initially clean TiN(100) surface with H added to a coverage of 2.8 × 10¹⁴ cm⁻², recoil ejection of TiH from the surface, kick along the outward normal to the group TiH as a whole, which has 5 Ti-N bonds to the surface and whose Ti lies 1.74 Å below the highest atom, 0.71 nm² cell at 0 K, one trajectory after a recoil of 8.873 eV / r2SCAN molecular dynamics / vertical displacement of TiH at 8.8 fs: 0.510 Å / vertical displacement of TiH at 19.3 fs: 1.06 Å / vertical displacement of TiH at 29.8 fs: 1.52 Å / vertical displacement of TiH at 44.8 fs: 2.02 Å / vertical displacement of TiH at 64.3 fs: 2.50 Å / vertical displacement of TiH at 91.3 fs: 3.02 Å